Computed values

1. the reaction Si2H6* → SiH3SiH2* + H* on Si-terminated PtSi(011) (axes b < a < c) precovered with 3.8 CH2CHCH2 per nm², 1.58 nm² cell: rev-vdW-DF2 (remark: this method missed its lab check on clean surfaces' barriers; the saddle has no imaginary mode on a rigid slab; the barrier may be too low, as DFT didn't follow the whole path) activation barrier relative to the adsorbed reactant 0.58 eV, reverse E_a relative to isolated adsorbed products 1.15 eV, E_TS relative to the gas-phase reactant 0.20 eV
2. surface reaction AlH(CH3)2* → Al(CH3)2* + H* on NiAl (110), Al/Ni-terminated, carrying 3.0 EtCp per nm² beforehand, slab cell with a surface area of 1.64 nm²: rev-vdW-DF2 (remark: this method missed its lab check on clean surfaces' barriers; the layer rearranges into a higher form than its reference, and a lower one may exist) activation barrier relative to the adsorbed reactant 0.18 eV, reverse E_a relative to isolated adsorbed products 0.09 eV
3. Rh(CH2CHCH2)(CO)2* dissociation to Rh(CH2CHCH)(CO)2* + H* on the Al/Rh termination of RhAl(110), H-precovered at 7.9 nm⁻², slab cell with a surface area of 1.01 nm²: rev-vdW-DF2 (remark: this method missed its lab check on clean surfaces' barriers) activation barrier relative to the adsorbed reactant 1.76 eV, E_TS relative to the gas-phase reactant -0.47 eV, difference in gas-referenced transition-state energy between the covered and clean surfaces (covered − clean) 1.40 eV
4. the reaction IrCl3* → IrCl2* + Cl* on Ir(111) precovered with 9.7 O per nm², 1.03 nm² cell: rev-vdW-DF2 (remark: this method missed its lab check on clean surfaces' barriers; the layer rearranges into a higher form than its reference, and a lower one may exist; the search may have missed a lower arrangement of the layer) activation barrier relative to the adsorbed reactant 0.55 eV, E_TS relative to the gas-phase reactant -2.20 eV, difference in gas-referenced transition-state energy between the covered and clean surfaces (covered − clean) 2.13 eV